Compound & System & Method & Remark & Saturation coverage, until sites run out or further molecules gain over 1.0 eV less than the first [molecules per nm²] \\
\hline
non-crystalline HfO$_2$ with 6.7 surface OH groups per square nanometer & inhibitor layer of (dimethylamino)dimethyl(octyl)silane (bound by SiMe2(nOct)(NMe2) + H* → SiC10H23* + C2H7N), supercell area of 1.19 nm² & HSE06-D3(BJ)//r2SCAN+rVV10 & r2SCAN+rVV10 missed its lab check on layers' densities and losses; one patch of a glass that a learned potential made; sensitive to the site; this layer may not form & 1.7 \\